Cs4RuO5 (C2); r2SCAN; valence-band hole effective mass at an angle of 13° to c 7.9 m_e; hole effective mass at 13° from the a* axis 29 m_e
AuHfZn (P63/mmc); r2SCAN; EFG tensor eigenvalue Vzz for Hf -12.0 ×10²¹ V/m²; Hf quadrupolar coupling magnitude 977 MHz; max. NQR freq. (Hf) 209 MHz; EFG tensor eigenvalue Vzz for Au 31.8 ×10²¹ V/m²; EFG asymmetry parameter η at the Au site 0.00
Ca4NSi (Cmcm); r²SCAN+rVV10; dNN(Ca–N) 2.28 Å; dNN(Ca–Si) 3.22 Å
S3Sb2 (C2/m), antimony interstitial; DD-RSH-CAM; (3+/1+) defect level above the top of the valence band 1.05 eV; (3+/1+) defect level below the bottom of the conduction band 0.70 eV
CrCuHfS4 (Imma); r²SCAN with spin–orbit coupling; magnetocrystalline anisotropy energy per unit volume 0.041 MJ/m³; magnetocrystalline anisotropy energy 0.034 meV per magnetic atom
BiO8V2Y (I-4m2); r2SCAN; 298 K rms displacement ⟨u_c²⟩^(1/2) of oxygen atoms 0.090 Å; rms displacement of O perpendicular to c at 298 K 0.108 Å
Ba2SrCu (Cmcm); r²SCAN+rVV10; Ba 5d partial density of states at the Fermi level per eV per Ba atom 1.07; Sr 4d partial density of states at the Fermi level per eV per Sr atom 0.71; Cu 3d partial density of states at the Fermi level per eV per Cu atom 0.043
SrCuAu (P-6m2), 197Au Mössbauer spectrum; r2SCAN; quadrupole splitting (QS) at the Au site 2.62 mm/s; EFG tensor eigenvalue Vzz for Au 24.7 ×10²¹ V/m²; EFG asymmetry parameter η at the Au site 0.00
FeS8Ti4 (C2/m); r2SCAN; dω/dP of the highest-frequency phonon 4.5 cm-1/GPa; mode gamma of the highest-energy phonon 0.67
GeBi2Te4/BiTeI vdW heterojunction; HSE06 with a spin-orbit shift (remark: unreliable, as it has next to no gap); theoretical band gap of BiTeI 0.974 eV; theoretical band gap of GeBi2Te4 0.532 eV
MnIr3 (Pmmn); r²SCAN with spin–orbit coupling; magnetocrystalline anisotropy energy per unit volume 14.1 MJ/m³; magnetocrystalline anisotropy energy 4.9 meV per magnetic atom
V2Si2O7 (P-1); r²SCAN with spin–orbit coupling; magnetocrystalline anisotropy energy per unit volume 0.016 MJ/m³; magnetocrystalline anisotropy energy 0.0061 meV per magnetic atom
Mg6IrPt2 (P-3m1); r2SCAN; EFG tensor eigenvalue Vzz for Ir 3.38 ×10²¹ V/m²; EFG asymmetry parameter η at the Ir site 0.00; Ir quadrupolar coupling magnitude 66.8 MHz; max. NQR freq. (Ir) 33.4 MHz; EFG tensor eigenvalue Vzz for Pt -3.54 ×10²¹ V/m²; EFG asymmetry parameter η at the Pt site 0.00
CuFeNNi2 (P4/mmm); r²SCAN with spin–orbit coupling; Fe orbital magnetic moment (spin quantization axis along a) 0.027 μB
CrIrRh2 (Amm2), Ir-193 Mossbauer data; r2SCAN; quadrupole splitting (QS) at the Ir site -0.68 mm/s; EFG tensor eigenvalue Vzz for Ir -4.26 ×10²¹ V/m²; EFG asymmetry parameter η at the Ir site 0.46
CuAu-ordered CuInSe2; HSE06 with spin–orbit coupling; intrinsic a-axis thermopower at 600 K -398 μV K⁻¹; intrinsic a-axis thermopower at 900 K -254 μV K⁻¹; thermoelectric power of the undoped crystal parallel to the c axis at 600 K -408 μV K⁻¹; thermoelectric power of the undoped crystal parallel to the c axis at 900 K -264 μV K⁻¹
GeLa (Pnma); r2SCAN; Ge quadrupolar coupling magnitude 54.0 MHz; max. NQR freq. (Ge) 8.87 MHz
AlB2Cr2 (P4/mbm); r2SCAN (remark: The state that began with all its spins parallel has moments of quite other sizes, and lies 4.0 meV per spin above this order in r2SCAN, which is far less than in the model. So its spins don't follow the model, and none of these values can be relied on); Néel temperature TN 50 K; TCW -46 K
amorphous Sb17Ge8Si8Se67; a learned potential; ⟨CN⟩ 2.519
Ca5Mg2Sr4 (P2/m); r2SCAN; intraband plasma frequency 1.58 eV; root-mean-square Fermi velocity 2.49 ×10⁵ m/s; figure of merit ρ0λ 54.4 ×10⁻¹⁶ Ω m²; lowest Drude plasma frequency 1.18 eV; highest plasma frequency ωp in any direction 1.89 eV; ρλ product along the best axis 38.9 ×10⁻¹⁶ Ω m²
FeO12P4 (P21); r²SCAN+U shifted to the HSE06 gap; α at 589 nm (direct transitions only) 5.6 per μm
Cl6KTl2Tm (R-3); r²SCAN+rVV10 (remark: 4f levels left out); theoretical band-gap energy (incl. SOC) 4.18 eV; theoretical smallest same-k valence-to-conduction gap with SOC 4.18 eV
DySe4U (C2/m); r²SCAN+rVV10 (remark: 4f levels left out); formation energy with SOC -1.649 eV atom⁻¹
2H-MoSSe; HSE06 with spin–orbit coupling; relaxation-time-normalized electrical conductivity of the undoped crystal at 600 K 1.9e-05 ×10¹⁸ per Ω m s
Ca5In2N4 (Cmce); r2SCAN; formation energy per atom -0.83 eV atom⁻¹
BiGa2IrO8 (Cmmm), Ir-193 Mossbauer data; r2SCAN; quadrupole splitting (QS) at the Ir site 2.82 mm/s; EFG tensor eigenvalue Vzz for Ir 18.1 ×10²¹ V/m²; EFG asymmetry parameter η at the Ir site 0.27
Ag2HgSe3SiTe (Cm); r²SCAN+rVV10; EFG asymmetry parameter η at the Si site 0.72
Ag6AuBi (P-6m2), Au-197 Mossbauer data; r2SCAN; quadrupole splitting (QS) at the Au site -0.55 mm/s; EFG tensor eigenvalue Vzz for Au -5.15 ×10²¹ V/m²; EFG asymmetry parameter η at the Au site 0.00
BCoFe (Fmmm); r²SCAN with spin–orbit coupling; magnetocrystalline anisotropy energy per unit volume 0.62 MJ/m³; magnetocrystalline anisotropy energy 0.051 meV per magnetic atom; magnetocrystalline anisotropy field μ₀H_A 0.97 T; magnetic hardness parameter κ 0.55; theoretical limit of the magnetic energy product (BH)_max 519 kJ/m³
AuBr4Mn (P-1); r²SCAN+U+rVV10; net magnetic moment μ 0.00 μ_B/atom
CuNiPt (Imm2); r²SCAN with spin–orbit coupling; magnetocrystalline anisotropy energy per unit volume 1.86 MJ/m³; magnetocrystalline anisotropy energy 0.44 meV per magnetic atom; magnetocrystalline anisotropy field μ₀H_A 13 T; magnetic hardness parameter κ 4.18; theoretical limit of the magnetic energy product (BH)_max 27 kJ/m³
CoPd2Pt (P4mm); r²SCAN with spin–orbit coupling; local orbital moment on Co for spin quantisation along the c axis 0.098 μB; local orbital moment on Pt for spin quantisation along the c axis 0.077 μB; Co orbital magnetic moment (spin quantization axis along a) 0.062 μB; Pt orbital magnetic moment (spin quantization axis along a) 0.101 μB